Relaxed structures from a DFT study of interstitial Na at the Frank partial of interstitial type in Si (Fd-3m)

They can include metastable forms and reference structures, such as a clean host or a free molecule. Learned potentials proposed many of the starting structures, and made any amorphous part.

The defect in the dipole's cell (NaSi624, charge +1), relaxed in r2SCAN:
625
Lattice="20.0514 -20.3168 -0.0005 20.2121 20.3168 -0.0013 0 0 15.3992" pbc="T T T"
Si 25.36 -12.388 0.02
Si 18.651 -9.753 0.016
Si 14.114 -9.166 0
Si 20.899 -9.006 0.038
Si 14.131 -6.773 0.04
Si 25.549 6.789 0.038
Si 18.793 9.02 0.039
Si 25.573 9.181 -0.001
Si 21.042 9.769 0.016
Si 14.336 12.399 0.022
Si 25.373 -10.045 0.058
Si 27.657 -9.515 0.103
Si 27.652 -7.132 0.12
Si 20.92 -6.656 0.078
Si 29.916 -6.552 0.133
Si 23.199 -5.968 0.1
Si 16.366 -5.9 0.065
Si 23.239 -3.593 0.14
Si 16.378 -3.519 0.116
Si 11.798 -2.813 0.118
Si 18.656 -2.739 0.127
Si 21.024 2.75 0.126
Si 27.863 2.825 0.113
Si 23.3 3.533 0.115
Si 16.445 3.605 0.139
Si 23.317 5.913 0.064
Si 16.489 5.981 0.099
Si 9.776 6.565 0.132
Si 18.767 6.67 0.078
Si 12.039 7.146 0.119
Si 12.035 9.528 0.103
Si 14.319 10.057 0.059
Si 29.933 -4.154 0.178
Si 25.526 -2.884 0.168
Si 18.704 -0.367 0.191
Si 20.978 0.378 0.191
Si 14.16 2.895 0.166
Si 9.758 4.167 0.176
Si 25.512 -0.463 0.281
Si 14.172 0.473 0.278
Si 11.913 -0.295 0.423
Si 27.774 0.308 0.428
Si 8.306 -1.34 1.472
Si 6.019 -1.136 1.597
Si 33.71 1.121 1.632
Si 31.365 1.28 1.621
Si 35.853 -1.954 1.747
Si 33.736 -1.138 1.663
Si 5.962 1.125 1.656
Si 3.854 1.957 1.74
Si 22.1 18.346 1.734
Si 19.781 -19.151 1.761
Si 17.574 -15.996 1.841
Si 6.388 -4.768 1.839
Si 8.505 -3.636 1.838
Si 37.851 1.98 1.758
Si 33.3 4.765 1.835
Si 22.136 16.005 1.836
Si 19.953 19.154 1.754
Si 24.123 -16.06 1.869
Si 19.768 -15.2 1.854
Si 13.076 -13.219 1.858
Si 26.443 -13.248 1.944
Si 19.758 -12.869 1.897
Si 15.261 -12.236 1.886
Si 21.992 -12.141 1.919
Si 15.27 -9.877 1.922
Si 10.804 -9.575 1.888
Si 17.499 -9.02 1.944
Si 10.854 -7.196 1.885
Si 33.333 -4.735 1.898
Si 35.63 -4.254 1.873
Si 31.11 3.645 1.898
Si 6.366 4.742 1.897
Si 28.823 7.218 1.885
Si 22.189 9.031 1.945
Si 28.88 9.596 1.887
Si 24.416 9.889 1.922
Si 17.705 12.153 1.92
Si 24.429 12.245 1.885
Si 19.94 12.879 1.898
Si 26.612 13.223 1.863
Si 13.251 13.257 1.945
Si 19.943 15.209 1.857
Si 28.738 -10.436 2.031
Si 22.01 -9.806 1.96
Si 24.285 -9.179 1.985
Si 30.998 -7.489 2.043
Si 24.304 -6.816 2.022
Si 17.515 -6.657 1.986
Si 26.584 -6.199 2.048
Si 12.975 -6.033 1.968
Si 19.777 -5.882 2.006
Si 12.965 -3.596 2.033
Si 19.808 -3.519 2.048
Si 15.224 -2.737 2.048
Si 24.451 2.749 2.047
Si 19.873 3.53 2.047
Si 26.707 3.613 2.032
Si 19.907 5.893 2.006
Si 26.704 6.05 1.967
Si 13.104 6.21 2.047
Si 22.168 6.67 1.985
Si 15.383 6.828 2.021
Si 8.694 7.501 2.041
Si 15.406 9.191 1.986
Si 17.681 9.818 1.961
Si 10.953 10.448 2.032
Si 26.617 -3.792 2.085
Si 28.897 -3.155 2.14
Si 22.095 -2.787 2.067
Si 22.116 -0.411 2.123
Si 17.565 0.422 2.123
Si 17.587 2.798 2.066
Si 10.791 3.158 2.135
Si 13.068 3.802 2.082
Si 15.3 -0.341 2.175
Si 24.381 0.353 2.176
Si 28.799 -0.718 2.438
Si 10.879 0.72 2.422
Si 8.831 -0.07 3.334
Si 30.843 0.001 3.44
Si 5.044 -1.927 3.545
Si 32.559 -1.617 3.597
Si 2.89 -1.159 3.649
Si 7.161 1.597 3.575
Si 34.675 1.933 3.57
Si 20.781 -18.342 3.69
Si 36.854 -1.151 3.67
Si 2.864 1.153 3.668
Si 36.828 1.161 3.659
Si 18.94 18.348 3.682
Si 20.84 -16 3.776
Si 23.055 -15.26 3.797
Si 16.468 -15.229 3.765
Si 16.431 -12.907 3.806
Si 23.081 -12.946 3.841
Si 18.645 -12.099 3.824
Si 11.953 -10.236 3.811
Si 14.113 -9.167 3.85
Si 9.705 -6.542 3.8
Si 5.185 -4.216 3.755
Si 9.728 -4.152 3.786
Si 32.251 -3.896 3.829
Si 7.447 3.883 3.819
Si 29.908 4.188 3.826
Si 34.512 4.222 3.75
Si 29.972 6.575 3.803
Si 32.12 7.715 3.789
Si 25.572 9.182 3.85
Si 27.732 10.251 3.813
Si 21.05 12.109 3.826
Si 27.782 12.615 3.792
Si 23.262 12.919 3.806
Si 16.615 12.955 3.843
Si 23.23 15.24 3.766
Si 16.649 15.268 3.801
Si 18.865 16.007 3.776
Si 25.36 -12.389 3.87
Si 25.372 -10.046 3.908
Si 18.647 -9.758 3.866
Si 20.896 -9.009 3.888
Si 14.131 -6.774 3.889
Si 20.918 -6.658 3.928
Si 23.197 -5.97 3.95
Si 16.365 -5.9 3.915
Si 23.316 5.913 3.914
Si 16.488 5.981 3.949
Si 18.766 6.67 3.927
Si 25.549 6.79 3.889
Si 18.793 9.02 3.888
Si 21.041 9.77 3.866
Si 14.319 10.057 3.909
Si 14.335 12.4 3.872
Si 27.656 -9.517 3.953
Si 27.651 -7.135 3.97
Si 29.915 -6.556 3.984
Si 29.935 -4.159 4.031
Si 23.237 -3.594 3.99
Si 16.378 -3.52 3.966
Si 25.523 -2.885 4.019
Si 11.798 -2.813 3.968
Si 18.655 -2.739 3.977
Si 18.703 -0.367 4.04
Si 20.977 0.378 4.041
Si 21.023 2.75 3.976
Si 27.861 2.823 3.972
Si 14.16 2.895 4.016
Si 23.299 3.533 3.966
Si 16.444 3.605 3.988
Si 9.759 4.167 4.026
Si 9.775 6.565 3.981
Si 12.039 7.146 3.969
Si 12.035 9.528 3.953
Si 25.503 -0.463 4.131
Si 14.172 0.473 4.128
Si 11.913 -0.295 4.273
Si 27.761 0.306 4.285
Si 8.307 -1.34 5.322
Si 6.02 -1.136 5.448
Si 31.398 1.345 5.358
Si 33.749 -1.124 5.524
Si 5.965 1.125 5.507
Si 33.685 1.136 5.464
Si 19.762 -19.15 5.604
Si 35.858 -1.953 5.598
Si 3.858 1.957 5.593
Si 37.828 1.978 5.591
Si 22.097 18.347 5.583
Si 19.951 19.156 5.602
Si 24.123 -16.059 5.719
Si 17.565 -15.997 5.684
Si 19.76 -15.202 5.703
Si 13.078 -13.21 5.712
Si 19.756 -12.871 5.746
Si 15.262 -12.233 5.734
Si 10.805 -9.576 5.735
Si 10.854 -7.197 5.733
Si 6.387 -4.766 5.688
Si 35.629 -4.252 5.724
Si 8.505 -3.636 5.688
Si 31.184 3.646 5.682
Si 6.366 4.742 5.747
Si 33.303 4.78 5.68
Si 28.823 7.222 5.736
Si 28.879 9.599 5.737
Si 24.428 12.247 5.734
Si 19.939 12.882 5.747
Si 26.61 13.226 5.711
Si 19.941 15.212 5.706
Si 22.134 16.006 5.685
Si 26.443 -13.249 5.794
Si 21.99 -12.142 5.768
Si 15.271 -9.876 5.771
Si 22.009 -9.807 5.81
Si 24.284 -9.18 5.835
Si 17.499 -9.019 5.794
Si 17.515 -6.657 5.836
Si 12.975 -6.033 5.817
Si 33.335 -4.741 5.757
Si 26.704 6.05 5.817
Si 22.166 6.671 5.834
Si 22.188 9.032 5.794
Si 15.406 9.191 5.836
Si 17.681 9.818 5.811
Si 24.415 9.89 5.771
Si 17.705 12.153 5.771
Si 13.252 13.252 5.8
Si 28.738 -10.437 5.881
Si 30.999 -7.491 5.893
Si 24.304 -6.817 5.871
Si 26.584 -6.199 5.898
Si 19.777 -5.883 5.856
Si 26.619 -3.791 5.933
Si 12.965 -3.596 5.882
Si 19.807 -3.519 5.898
Si 22.094 -2.788 5.918
Si 15.224 -2.737 5.898
Si 24.448 2.748 5.899
Si 17.585 2.798 5.916
Si 19.87 3.53 5.896
Si 26.703 3.612 5.886
Si 13.068 3.802 5.932
Si 19.906 5.894 5.855
Si 13.104 6.21 5.897
Si 15.383 6.828 5.871
Si 8.694 7.501 5.891
Si 10.953 10.447 5.882
Si 28.898 -3.15 5.989
Si 22.114 -0.412 5.974
Si 15.299 -0.341 6.025
Si 17.564 0.421 5.973
Si 24.377 0.353 6.028
Si 10.791 3.159 5.985
Si 28.809 -0.71 6.283
Si 10.88 0.72 6.272
Si 8.833 -0.071 7.185
Si 30.86 0.07 7.209
Si 5.043 -1.927 7.394
Si 32.538 -1.592 7.437
Si 7.164 1.596 7.426
Si 34.663 1.935 7.405
Si 20.772 -18.342 7.531
Si 2.889 -1.159 7.498
Si 36.856 -1.146 7.519
Si 2.857 1.154 7.514
Si 36.819 1.167 7.502
Si 18.941 18.351 7.532
Si 20.837 -16 7.623
Si 23.053 -15.26 7.646
Si 16.467 -15.229 7.613
Si 9.706 -6.541 7.648
Si 5.184 -4.216 7.605
Si 9.728 -4.151 7.635
Si 29.95 4.168 7.616
Si 34.511 4.226 7.594
Si 29.979 6.561 7.643
Si 32.116 7.721 7.637
Si 27.78 12.621 7.64
Si 23.229 15.241 7.616
Si 18.864 16.009 7.626
Si 16.431 -12.907 7.654
Si 23.08 -12.946 7.69
Si 25.359 -12.389 7.72
Si 18.644 -12.099 7.674
Si 11.952 -10.232 7.661
Si 18.648 -9.758 7.716
Si 14.114 -9.166 7.699
Si 20.896 -9.009 7.738
Si 14.131 -6.774 7.739
Si 32.247 -3.878 7.675
Si 7.448 3.883 7.669
Si 25.546 6.792 7.735
Si 18.793 9.021 7.739
Si 25.571 9.184 7.698
Si 21.041 9.771 7.716
Si 27.728 10.26 7.658
Si 21.049 12.111 7.676
Si 14.337 12.397 7.724
Si 23.262 12.919 7.656
Si 16.615 12.956 7.693
Si 16.649 15.269 7.651
Si 25.372 -10.046 7.758
Si 27.656 -9.516 7.803
Si 27.651 -7.134 7.819
Si 20.919 -6.658 7.778
Si 29.915 -6.555 7.833
Si 23.198 -5.97 7.799
Si 16.365 -5.9 7.765
Si 23.238 -3.594 7.839
Si 16.378 -3.52 7.816
Si 11.799 -2.813 7.817
Si 18.655 -2.739 7.827
Si 21.018 2.749 7.825
Si 27.88 2.825 7.812
Si 23.291 3.533 7.812
Si 16.445 3.605 7.838
Si 23.314 5.913 7.763
Si 16.488 5.981 7.799
Si 9.776 6.565 7.831
Si 18.766 6.67 7.777
Si 12.039 7.146 7.819
Si 12.035 9.528 7.804
Si 14.32 10.055 7.76
Si 29.934 -4.158 7.879
Si 25.524 -2.885 7.867
Si 18.702 -0.367 7.891
Si 20.975 0.377 7.891
Si 14.16 2.895 7.866
Si 9.759 4.168 7.876
Si 25.509 -0.463 7.979
Si 14.172 0.473 7.978
Si 11.913 -0.295 8.123
Si 27.768 0.308 8.127
Si 8.307 -1.34 9.172
Si 31.394 1.349 9.181
Si 6.02 -1.136 9.297
Si 33.682 1.143 9.305
Si 35.854 -1.95 9.442
Si 33.745 -1.118 9.361
Si 5.964 1.125 9.355
Si 3.857 1.958 9.437
Si 37.827 1.98 9.433
Si 22.097 18.347 9.433
Si 19.761 -19.149 9.451
Si 17.567 -15.996 9.53
Si 6.388 -4.767 9.539
Si 8.506 -3.637 9.538
Si 31.187 3.649 9.501
Si 33.304 4.786 9.523
Si 22.134 16.006 9.535
Si 19.951 19.157 9.452
Si 24.124 -16.059 9.567
Si 19.761 -15.201 9.551
Si 13.078 -13.206 9.557
Si 26.443 -13.248 9.644
Si 19.757 -12.87 9.594
Si 15.263 -12.231 9.582
Si 21.991 -12.142 9.618
Si 15.271 -9.874 9.621
Si 10.805 -9.573 9.584
Si 17.5 -9.018 9.643
Si 10.854 -7.194 9.583
Si 33.333 -4.734 9.601
Si 35.628 -4.249 9.572
Si 6.367 4.743 9.597
Si 28.817 7.233 9.564
Si 22.188 9.032 9.644
Si 28.876 9.607 9.578
Si 24.416 9.89 9.621
Si 17.705 12.154 9.621
Si 24.429 12.246 9.584
Si 19.939 12.882 9.597
Si 26.611 13.224 9.563
Si 13.251 13.257 9.647
Si 19.94 15.213 9.555
Si 28.738 -10.436 9.731
Si 22.01 -9.806 9.659
Si 24.285 -9.179 9.685
Si 30.998 -7.489 9.743
Si 24.305 -6.816 9.721
Si 17.516 -6.657 9.686
Si 26.585 -6.198 9.747
Si 12.975 -6.032 9.667
Si 19.778 -5.882 9.706
Si 12.965 -3.595 9.732
Si 19.808 -3.518 9.748
Si 15.224 -2.737 9.748
Si 24.442 2.748 9.74
Si 19.871 3.53 9.747
Si 26.693 3.613 9.714
Si 19.906 5.894 9.705
Si 26.702 6.053 9.662
Si 13.104 6.21 9.747
Si 22.167 6.67 9.685
Si 15.383 6.828 9.721
Si 8.694 7.501 9.741
Si 15.406 9.191 9.687
Si 17.681 9.819 9.661
Si 10.953 10.448 9.732
Si 26.619 -3.791 9.783
Si 28.899 -3.15 9.837
Si 22.095 -2.788 9.767
Si 22.115 -0.412 9.823
Si 17.564 0.422 9.823
Si 17.586 2.798 9.766
Si 10.791 3.159 9.835
Si 13.068 3.802 9.782
Si 15.3 -0.341 9.875
Si 24.379 0.353 9.874
Si 28.806 -0.711 10.127
Si 10.879 0.72 10.122
Si 8.831 -0.07 11.034
Si 30.868 0.06 11.029
Si 5.044 -1.928 11.244
Si 34.671 1.942 11.243
Si 32.546 -1.594 11.279
Si 2.89 -1.159 11.347
Si 36.823 1.166 11.345
Si 7.161 1.597 11.275
Si 20.779 -18.342 11.374
Si 36.852 -1.147 11.366
Si 2.862 1.154 11.361
Si 29.866 4.209 11.362
Si 34.516 4.231 11.432
Si 18.939 18.351 11.381
Si 20.842 -15.999 11.469
Si 23.057 -15.259 11.495
Si 16.473 -15.225 11.46
Si 16.434 -12.904 11.502
Si 23.082 -12.946 11.539
Si 18.647 -12.096 11.523
Si 11.951 -10.23 11.511
Si 14.114 -9.164 11.548
Si 9.706 -6.542 11.499
Si 5.185 -4.217 11.455
Si 9.728 -4.152 11.486
Si 32.248 -3.878 11.523
Si 7.448 3.883 11.518
Si 29.962 6.592 11.478
Si 32.117 7.723 11.483
Si 25.573 9.182 11.548
Si 27.733 10.251 11.511
Si 21.05 12.109 11.524
Si 27.782 12.615 11.492
Si 23.262 12.919 11.506
Si 16.614 12.958 11.543
Si 23.23 15.24 11.465
Si 16.647 15.272 11.5
Si 18.864 16.009 11.476
Si 25.36 -12.388 11.569
Si 25.373 -10.045 11.608
Si 18.649 -9.756 11.565
Si 20.898 -9.008 11.587
Si 14.131 -6.772 11.589
Si 20.92 -6.657 11.627
Si 23.199 -5.969 11.649
Si 16.366 -5.899 11.614
Si 27.845 2.824 11.647
Si 23.316 5.913 11.613
Si 16.489 5.98 11.649
Si 18.766 6.67 11.627
Si 25.549 6.79 11.585
Si 18.793 9.02 11.588
Si 21.041 9.77 11.566
Si 14.319 10.058 11.61
Si 14.335 12.402 11.573
Si 27.657 -9.515 11.652
Si 27.652 -7.132 11.669
Si 29.916 -6.552 11.683
Si 29.935 -4.155 11.728
Si 23.239 -3.593 11.689
Si 16.378 -3.519 11.666
Si 25.525 -2.884 11.717
Si 11.798 -2.813 11.667
Si 18.656 -2.739 11.677
Si 18.703 -0.367 11.74
Si 20.977 0.378 11.741
Si 21.022 2.75 11.675
Si 14.16 2.895 11.716
Si 23.297 3.533 11.662
Si 16.445 3.605 11.689
Si 9.759 4.168 11.725
Si 9.776 6.565 11.681
Si 12.039 7.146 11.669
Si 12.035 9.529 11.653
Si 25.508 -0.462 11.827
Si 14.172 0.473 11.828
Si 11.913 -0.295 11.973
Si 27.768 0.308 11.973
Si 8.306 -1.34 13.022
Si 31.39 1.369 12.983
Si 6.019 -1.136 13.147
Si 33.735 -1.118 13.213
Si 5.962 1.125 13.205
Si 33.715 1.143 13.152
Si 31.073 3.732 13.235
Si 19.775 -19.15 13.295
Si 35.849 -1.946 13.29
Si 3.854 1.957 13.288
Si 37.844 1.98 13.27
Si 33.3 4.804 13.348
Si 22.099 18.346 13.281
Si 19.953 19.155 13.3
Si 24.123 -16.059 13.418
Si 17.579 -15.995 13.373
Si 19.771 -15.2 13.399
Si 13.08 -13.191 13.411
Si 19.759 -12.868 13.443
Si 15.268 -12.225 13.43
Si 10.805 -9.576 13.436
Si 10.854 -7.196 13.434
Si 6.388 -4.769 13.389
Si 35.627 -4.247 13.422
Si 8.505 -3.636 13.388
Si 6.366 4.743 13.447
Si 28.824 7.214 13.43
Si 28.881 9.594 13.435
Si 24.429 12.245 13.434
Si 19.94 12.879 13.446
Si 26.612 13.223 13.413
Si 19.943 15.209 13.402
Si 22.136 16.005 13.384
Si 26.444 -13.248 13.493
Si 21.993 -12.14 13.467
Si 15.272 -9.869 13.471
Si 22.011 -9.805 13.509
Si 24.287 -9.178 13.535
Si 17.502 -9.016 13.493
Si 17.516 -6.655 13.535
Si 12.975 -6.033 13.517
Si 33.331 -4.73 13.453
Si 26.703 6.05 13.514
Si 22.168 6.67 13.535
Si 22.189 9.031 13.494
Si 15.406 9.191 13.536
Si 17.681 9.818 13.511
Si 24.417 9.889 13.471
Si 17.705 12.153 13.47
Si 13.25 13.261 13.498
Si 28.739 -10.435 13.581
Si 30.998 -7.488 13.592
Si 24.306 -6.814 13.571
Si 26.587 -6.195 13.597
Si 19.779 -5.881 13.555
Si 26.622 -3.786 13.633
Si 12.965 -3.596 13.582
Si 19.808 -3.518 13.598
Si 22.096 -2.787 13.617
Si 15.225 -2.737 13.598
Si 24.449 2.749 13.594
Si 17.587 2.798 13.616
Si 19.873 3.53 13.597
Si 26.704 3.614 13.575
Si 13.068 3.802 13.632
Si 19.907 5.893 13.555
Si 13.104 6.21 13.597
Si 15.383 6.828 13.571
Si 8.695 7.502 13.591
Si 10.953 10.449 13.582
Si 28.902 -3.143 13.687
Si 22.117 -0.411 13.673
Si 15.3 -0.341 13.725
Si 17.565 0.422 13.673
Si 24.383 0.354 13.726
Si 10.791 3.159 13.685
Si 28.814 -0.699 13.974
Si 10.879 0.72 13.972
Si 8.831 -0.07 14.884
Si 30.856 0.103 14.902
Si 5.043 -1.928 15.094
Si 32.527 -1.576 15.13
Si 7.161 1.597 15.125
Si 34.797 1.896 15.119
Na 32.37 2.733 15.149
Si 20.773 -18.342 15.231
Si 2.889 -1.159 15.197
Si 36.865 -1.176 15.218
Si 36.925 1.13 15.209
Si 2.858 1.154 15.213
Si 18.953 18.337 15.231
Si 20.84 -16 15.323
Si 23.056 -15.26 15.346
Si 16.514 -15.207 15.309
Si 9.705 -6.543 15.349
Si 5.185 -4.217 15.304
Si 9.728 -4.152 15.335
Si 29.913 4.182 15.317
Si 34.574 4.241 15.282
Si 29.975 6.57 15.35
Si 32.117 7.72 15.341
Si 27.782 12.614 15.342
Si 23.23 15.239 15.315
Si 16.65 15.271 15.348
Si 18.871 15.999 15.326
Si 16.437 -12.89 15.354
Si 23.082 -12.946 15.39
Si 18.652 -12.092 15.373
Si 11.951 -10.231 15.363
Si 32.244 -3.868 15.373
Si 7.447 3.883 15.368
Si 27.733 10.25 15.361
Si 21.05 12.109 15.375
Si 23.262 12.918 15.356
Si 16.615 12.957 15.392
